amorphous In-Zn oxide (In:Zn = 1:3), O atom (bonded to 1 In and 3 Zn; to 1 In and 4 Zn without the defect; 3.70 Å from the defect) at an O vacancy (charge +2; the missing O was bonded to 2 In and 2 Zn; nearest metals In at 2.2 Å, Zn at 2.5 Å, Zn at 2.5 Å, In at 2.7 Å and In at 3.2 Å) by LAK on r2SCAN geometries (remark: such values missed their lab check; a learned potential made the glass) => quadrupole coupling C_Q of ¹⁷O -1.62 MHz
gas-phase dissociative ionization e⁻ + WOF4(NHMe2) → WF4(NHMe2)⁺ + O + 2 e⁻ by r2SCAN-D4//ωB97X-D3(BJ) (remark: not checked against measurements) => thermochemical threshold energy at 0 K 14.55 eV
capacitor at V = 0 (film: wurtzite Al0.67Sc0.33N (0001), both electrodes: TiN (111) with N termination), single-domain film 8 cation planes thick, atomically sharp contacts, less abundant cation ordered in zigzag chains, rock-salt TiN strained to match the film, interface at the head of the polarization vector by r2SCAN+rVV10 (remark: not checked against measurements; the electrode is strained by up to 5.6%) => areal density of contacts from the film's Al to the electrode's Ti 3.6 per nm², shortest length of contacts from the film's Al to the electrode's Ti 3.11 Å, mean length of contacts from the film's Al to the electrode's Ti 3.11 Å, areal density of contacts from the film's Sc to the electrode's Ti 10.9 per nm², shortest length of contacts from the film's Sc to the electrode's Ti 3.20 Å, mean length of contacts from the film's Sc to the electrode's Ti 3.20 Å
Mn-doped (10-12)[1-210] symmetric tilt grain boundary in hcp Ru, replacing Ru, 1.46 solute atoms per nm² by LDA (remark: the functionals differ on the solute's moment) => magnetic moment of the Mn solute 0.00 μB
amorphous phase of In-Ga-Zn-O with 4:1:1 cation stoichiometry, In atom (bonded to 5 O; 3.85 Å from the defect) at interstitial H (charge -1; as H on metal; nearest metals In at 1.9 Å, In at 2.1 Å, In at 2.9 Å, In at 3.0 Å and Zn at 3.4 Å) by r2SCAN (remark: not checked against measurements; a learned potential made the glass; usually not the lowest form at this charge; without the cell's charged background, about 0.2 eV higher per unit of positive charge; with the core hole its sign may differ) => initial-state In 1s binding-energy shift (relative to its element's mean in the defect-free film) -0.20 eV, initial-state In 1s binding-energy shift (relative to the same atom without the defect) -0.07 eV
aqueous cleavage of the Si-O bond of Si(CH=CH2)(OH)2-OSiH3 (a cluster model of a low-k film or a silane's monolayer) by H3PO4, associative alternative to the lowest reaction path identified, at 1 M etchant with 3 more explicit waters by LC-ωPBE-D3(BJ)/SMD//B3LYP-D4 (remark: this method missed its lab check) => Gibbs energy barrier at 25 °C (largest rise from the reactants or any minimum reached first) 85.9 kJ/mol
methyl-terminated OSG (SiCOH) with Me/Si ≈ 0.33 (Si30C10O55H30 cell), one HCl molecule, deepest energy well in a single cell, centered 2.72 Å from the closest atom of the undisturbed matrix, with a closest contact of 1.79 Å between H and O by PBE0-D3(BJ) on r2SCAN+rVV10 geometries (remark: not checked against measurements; the glass is a bond-switching model) => solution energy (from the free gas, negative if bound) -0.44 eV
the gas-phase dissociative ionization e⁻ + As2H4 → AsH2AsH⁺ + H + 2 e⁻, parent molecule: diarsane by PBE0-D3(BJ)//ωB97X-D3(BJ) => thermochemical threshold energy at 0 K 11.14 eV
the reaction MoH2(EtCp)2* → MoH2(EtCp)* + (EtCp)* on Mo(110) by rev-vdW-DF2 (remark: this method puts whole depositions too far uphill) => reaction energy (each species adsorbed separately) -0.38 eV
reaction Ni(cyclo[CCHCHCHCH])(Cp)* → Ni(Cp)* + cyclo[CCHCHCHCH]* on Ni(111) by harmonic transition-state theory on RPBE//rev-vdW-DF2 (remark: no saddle, and the path may rise further) => log10 of the forward rate constant in s⁻¹ (200 °C) 0.1, log10 of the forward rate constant in s⁻¹ (300 °C) 2.3, log10 of the forward rate constant in s⁻¹ (400 °C) 3.8, log10 of the backward rate constant in s⁻¹ (300 °C, per site at unit coverages) 5.2
bimolecular gas-phase exchange SiH3N(CH3)2 + AlI3 → SiH2IN(CH3)2 + AlHI2 by transition-state theory with Eckart tunneling on PW6B95-D3(BJ)//ωB97X-D3(BJ) (remark: not checked against measurements; the pair may be trapped as a complex) => log10 of the rate constant in cm³ molecule⁻¹ s⁻¹ (100 °C, high-pressure limit) -18.3, log10 of the rate constant in cm³ molecule⁻¹ s⁻¹ (200 °C, high-pressure limit) -17.7, log10 of the rate constant in cm³ molecule⁻¹ s⁻¹ (300 °C, high-pressure limit) -17.4, log10 of the rate constant in cm³ molecule⁻¹ s⁻¹ (400 °C, high-pressure limit) -17.1
the gas-phase reaction Si(NEtMe)(OMe)3 → Si(OMe)3 + NEtMe by PBE0-D3(BJ) => Si-N distance to the leaving ligand in the reactant 1.699 Å, total Wiberg-Mayer bond order to the leaving ligand 0.84, relaxed force constant of the bond that breaks 458 N/m, Bader charge on the leaving ligand in the reactant -0.77 e, electronic dissociation energy to unrelaxed fragments 433 kJ/mol
gaseous RhI2, name: rhodium diiodide by CCSD(T)//ωB97X-D3(BJ) (remark: not checked against measurements; a ground state's spin is unsure; probably a little low, as the bonds to iodine come out too short) => vertical electron affinity 3.53 eV
C on Si's site near the interface of nitrided SiO2 on the polar faces of 4H-SiC, 5.8 Å into the 4H-SiC from interface 1, the Si face, (0001), of 4H-SiC against nitrided SiO2, at a site bonded to 4 C by HSE06 (remark: one site in one model; one charge is only metastable; this method missed its lab check; includes rebonding) => vertical level above valence band of 4H-SiC (charge +1 to 0) 1.40 eV, relaxation energy after the vertical transition (charge +1 to 0) 1.50 eV, mass-weighted displacement ΔQ between the charge states (+1/0) 3.3 amu^½ Å
V_O defect in amorphous In-Ga-Zn oxide, In/Ga/Zn = 2/1/3, EF at CBM, ½O2 as reference state, 162-atom structure no. 7 by r2SCAN (remark: a learned potential made the glass; not checked against measurements) => formation energy at the most stable site (charge +2) 1.85 eV, formation energy at the most stable site (charge 0) 2.82 eV
the aqueous cleavage of the Si-N bond of Si(NH2)3-NHSi(NH2)3 (a cluster model of silicon nitride) by HF, 3 further explicit waters, etchant at 1 mol/L, associative path by ωB97M-V/SMD//B3LYP-D4 (remark: this method missed its lab check; the change with temperature is unreliable; probably overstates the barrier, as another protonated group would leave first; ωB97M-V's Si-N barriers are far below those from measured etch rates) => Gibbs energy barrier at 80 °C (largest rise from the reactants or any minimum reached first) 53.4 kJ/mol, log10 of the Eyring rate per bond in s⁻¹ (80 °C, 1 mol/L of etchant) 5.0
4H-silicon carbide [P63mc, hexagonal], V_C-Ti_Si associate, 4H polytype, charge -1, spin 1/2, on the hexagonal site of C and the quasi-cubic site of Si, about Cs symmetry, nucleus: C with 4 Si at 1.88 to 1.90 Å, 6.33 Å from the atom with the most spin, mean of 2 alike by PBEsol on HSE06 geometries => isotropic ¹³C hyperfine coupling a 6.71 MHz, axial ¹³C hyperfine coupling b (A∥ = a + 2b) 0.89 MHz, net spin on the atom (in its Voronoi cell) 0.010 electrons
the gas-phase dissociative electron attachment e⁻ + CoCl2(NCMe) → CoCl2⁻ + MeCN, NCMe: acetonitrile by ωB97M-V//ωB97X-D3(BJ) (remark: not checked against measurements) => thermochemical threshold energy at 0 K -1.68 eV
breaking of the Si–O bond in the SiO2 model compound Si(OSiH3)3-OH by HF combined with ethanoic acid under aqueous conditions, 3 additional explicit water molecules, 1 M preassociated etchant, associative pathway by r2SCAN-D4/SMD//B3LYP-D4 (remark: this method missed its lab check) => Gibbs energy barrier at 25 °C (largest rise from the reactants or any minimum reached first) 45.1 kJ/mol, log10 of the Eyring rate per bond in s⁻¹ (25 °C, 1 mol/L of preassociated etchant) 4.9
NH* → H* + N* on C-precovered Rh(111) (4.0 C/nm²), simulation cell of 1.01 nm² in the surface plane by optB88-vdW//rev-vdW-DF2 (remark: the same calculation in rev-vdW-DF2 missed its lab check on clean surfaces' barriers; the layer rearranges into a higher form than its reference, and a lower one may exist) => activation barrier from the adsorbed reactant 1.25 eV
gas-phase electron-impact dissociative ionization e + GaF2Br → GaF2⁺ + Br + 2e by B2GP-PLYP-D3(BJ)//ωB97X-D3(BJ) (remark: not checked against measurements) => thermochemical threshold energy at 0 K 12.79 eV
Hg2AsF6 [C2/m], r2SCAN structure, axes a < c < b by r2SCAN with spin–orbit coupling (remark: without dispersion, so weakly bound layers or chains may lie too far apart) => product ρλ of resistivity and mean free path (constant mean free path, from the conductivity's mean over directions) 55.3 ×10⁻¹⁶ Ω m²
hydroxylated α-Al2O3(0001), with 15.3 bridging OH per nm², ordered monolayer of the aminosilane C6H17NSi (O-H* + R-SiMe2(NMe2) → O-SiMe2R* + HNMe2, R = ethyl), 2.04 molecules per nm², 2 per cell by rev-vdW-DF2 (remark: not checked against measurements) => reaction energy per molecule (from the uncoated surface and the gas, negative if favourable) -0.58 eV, reaction energy per area (from the uncoated surface and the gas, negative if favourable) -1.2 eV/nm²
bare Ir(111), full inhibitor layer of aniline (bound by aniline → aniline*), 1.59 nm² cell, 1.3 molecules per nm² by RPBE//r2SCAN+rVV10 (remark: r2SCAN+rVV10 missed its lab check on layers' densities and losses; one more molecule would fit) => mean reaction energy per molecule -0.05 eV, reaction energy of putting back the most weakly held molecule 0.24 eV